Cu substituting for Ni at the coincidence interface of Si-terminated NiSi2(111) with Ti-terminated TiN(111), most favorable segregation site, 1 solute per 0.88 nm², supercell with 7:12 surface cells, rotation angle 10.9°, in-plane strains in TiN of -2.8% and -2.8%; r2SCAN (remark: an idealized interface, with no sites tried inside the TiN); shortest Cu-Si distance from the solute: 2.34 Å; shortest Cu-Ti distance from the solute: 2.92 Å; Bader charge of the Cu solute: -0.42 e; Hirshfeld magnetic moment of the Cu solute: 0.00 μB; Voronoi volume of the Cu solute: 13.9 Å³